First-principles data

formula  case  functional  remark  result
surface step Ru(acac)2(CO)2* → Ru(CH3C(O)CHC(CH2)O)(acac)(CO)2* + H* on a slab of Ru(0001) carrying 23.9 preadsorbed B atoms per nm²  1.59 nm² cell, acac: acetylacetonate  rev-vdW-DF2  the surface itself rearranges; the search may have missed a lower arrangement of the layer  breaking C-H bond distance at the TS 1.77 Å; abs(ν_imag) at the TS, rigid slab 564 1/cm; net QTAIM charge on the adsorbate in the transition state -1.89 e; ΔZPE‡ (forward) -0.17 eV
CH2CH* dissociation to CH2C* + H* on the HfN(100) surface exposing both Hf and N  -  rev-vdW-DF2  -  breaking C-H bond distance at the TS 1.72 Å; abs(ν_imag) at the TS, rigid slab 771 1/cm; net QTAIM charge on the adsorbate in the transition state -0.88 e; ΔZPE‡ (forward) -0.14 eV
cleavage of CHCCHCCF2* into CCCHCCF2* and H* on the Al/Cu-terminated (101) surface of θ-phase CuAl2  -  rev-vdW-DF2  the surface itself rearranges  breaking C-H bond distance at the TS 1.70 Å; abs(ν_imag) at the TS, rigid slab 695 1/cm; net QTAIM charge on the adsorbate in the transition state -2.86 e; ΔZPE‡ (forward) -0.16 eV
reaction Mo(acac)3* + O* → Mo(CH3C(O)CC(CH3)O)(acac)2* + OH* on Mo(110) precovered with 6.8 O per nm²  1.75 nm² cell, acac: acetylacetonate  rev-vdW-DF2  close to its periodic image, so may depend on the cell's size  breaking C-H bond distance at the TS 1.60 Å; H–O distance in the transition state, forming bond 1.12 Å; abs(ν_imag) at the TS, rigid slab 801 1/cm; net QTAIM charge on the adsorbate in the transition state -2.91 e; ΔZPE‡ (forward) -0.19 eV
the reaction Ni(iPr-amd)2* → Ni(CH3CH(CH3)NC(CH3)NC(CH3)CH3)(iPr-amd)* + H* on Al/Ni-terminated NiAl(110) precovered with 8.5 H per nm²  1.64 nm² cell, iPr-amd: N,N'-diisopropylacetamidinate  rev-vdW-DF2  the barrier may be far too high, as the path may not begin at the reactant's lowest pose; the surface itself rearranges  breaking C-H bond distance at the TS 1.69 Å; abs(ν_imag) at the TS, rigid slab 618 1/cm; net QTAIM charge on the adsorbate in the transition state -0.96 e; ΔZPE‡ (forward) -0.18 eV
cyclo[CH2CH2CHCHCH2CHCHCH]* → cyclo[CH2CH2CHCHCHCHCHCH]* + H* on the Al/Cu-terminated η2-CuAl(001) surface (axes b < c < a)  -  rev-vdW-DF2  -  breaking C-H bond distance at the TS 1.54 Å; abs(ν_imag) at the TS, rigid slab 574 1/cm; net QTAIM charge on the adsorbate in the transition state -1.20 e; ΔZPE‡ (forward) -0.15 eV
the reaction CH3CH2I* → CH3CHI* + H* on Ir(111) precovered with 2.5 Me-amd per nm²  1.61 nm² cell, Me-amd: N,N'-dimethylacetamidinate  rev-vdW-DF2  -  breaking C-H bond distance at the TS 1.29 Å; abs(ν_imag) at the TS, rigid slab 295 1/cm; net QTAIM charge on the adsorbate in the transition state 0.11 e; ΔZPE‡ (forward) -0.10 eV
reaction Rh(EtCp)(cod)* → Rh(cyclo[C(CHCH3)CHCHCHCH])(cod)* + H* on Rh(111) precovered with 5.7 CO per nm²  1.57 nm² cell, cod: 1,5-cyclooctadiene  rev-vdW-DF2  -  breaking C-H bond distance at the TS 1.45 Å; abs(ν_imag) at the TS, rigid slab 828 1/cm; net QTAIM charge on the adsorbate in the transition state 0.57 e; ΔZPE‡ (forward) -0.12 eV
CH3OH* dissociation to CH2OH* + H* on the RuAl(110) surface exposing both Al and Ru  -  rev-vdW-DF2  -  breaking C-H bond distance at the TS 1.47 Å; abs(ν_imag) at the TS, rigid slab 841 1/cm; net QTAIM charge on the adsorbate in the transition state -0.17 e; ΔZPE‡ (forward) -0.16 eV
reaction Mo(C6H6)* → Mo(cyclo[CCHCHCHCHCH])* + H* on Si-terminated Mo3Si(110) precovered with 17.7 Si per nm²  1.35 nm² surface supercell  rev-vdW-DF2  the barrier may be far too high, as the path may not begin at the reactant's lowest pose; the surface itself rearranges; the search may have missed a lower arrangement of the layer; the barrier may be too low, as DFT didn't follow the whole path  breaking C-H bond distance at the TS 1.55 Å; abs(ν_imag) at the TS, rigid slab 774 1/cm; net QTAIM charge on the adsorbate in the transition state 0.00 e; ΔZPE‡ (forward) -0.18 eV
the reaction Ni(iPr-amd)* → Ni(CH3CH(CH3)NC(CH3)NC(CH3)CH3)* + H* on Al-terminated Ni2Al3(10-11)  iPr-amd: N,N'-diisopropylacetamidinate  rev-vdW-DF2  the barrier may be too low, as DFT didn't follow the whole path  breaking C-H bond distance at the TS 1.97 Å; abs(ν_imag) at the TS, rigid slab 178 1/cm; net QTAIM charge on the adsorbate in the transition state -2.86 e; ΔZPE‡ (forward) -0.20 eV
the reaction CH2C* → CHC* + H* on Mo/Si-terminated tetragonal MoSi2(110)  -  rev-vdW-DF2  a much lower path may exist  breaking C-H bond distance at the TS 1.64 Å; abs(ν_imag) at the TS, rigid slab 899 1/cm; net QTAIM charge on the adsorbate in the transition state -1.66 e; ΔZPE‡ (forward) -0.18 eV
H elimination from adsorbed CHOH to adsorbed COH on Si-terminated ZrSi2(021) (lattice axes c < a < b)  -  rev-vdW-DF2  -  breaking C-H bond distance at the TS 1.60 Å; abs(ν_imag) at the TS, rigid slab 1148 1/cm; net QTAIM charge on the adsorbate in the transition state -1.39 e; ΔZPE‡ (forward) -0.17 eV
reaction Pt(CH3)3(Cp)* → Pt(CH2)(CH3)2(Cp)* + H* on Si-terminated PtSi(011) (axes b < a < c) precovered with 5.7 I per nm²  1.58 nm² surface supercell  rev-vdW-DF2  -  breaking C-H bond distance at the TS 1.94 Å; abs(ν_imag) at the TS, rigid slab 142 1/cm; net QTAIM charge on the adsorbate in the transition state -0.13 e; ΔZPE‡ (forward) -0.14 eV
reaction Ni(dmap)2* → Ni(CH3N(CH3)CH2C(CH3)O)(dmap)* + H* on Ni/Si-terminated NiSi(111) precovered with 2.6 Si per nm²  1.54 nm² cell, dmap: 1-dimethylamino-2-propoxide  rev-vdW-DF2  the barrier may be too high, as the path starts above the reactants' lowest state  breaking C-H bond distance at the TS 1.70 Å; abs(ν_imag) at the TS, rigid slab 136 1/cm; net QTAIM charge on the adsorbate in the transition state 0.01 e; ΔZPE‡ (forward) -0.17 eV
dissociation of adsorbed Co(CH2CHCH2)(CO)3 into adsorbed Co(CH2CHCH)(CO)3 and H on the I-covered, Si-terminated CoSi2(111) surface (6.1 I nm⁻²)  1.49 nm² surface supercell  rev-vdW-DF2  the barrier may be far too high, as the path may not begin at the reactant's lowest pose; the layer rearranges into a higher form than its reference, and a lower one may exist; the search may have missed a lower arrangement of the layer  breaking C-H bond distance at the TS 1.38 Å; abs(ν_imag) at the TS, rigid slab 504 1/cm; net QTAIM charge on the adsorbate in the transition state -0.90 e; ΔZPE‡ (forward) -0.20 eV